Simulation summary

1. InGaZnO4 (amorphous, low density, 4.75 g/cm³), O atom (bonded to 2 In and 1 Zn at 1.89 to 2.07 Å), pristine structure from quench run 4: HSE06 on r2SCAN geometries (remark: such values missed their lab check; a learned potential made the glass) quadrupole coupling C_Q of ¹⁷O 5.41 MHz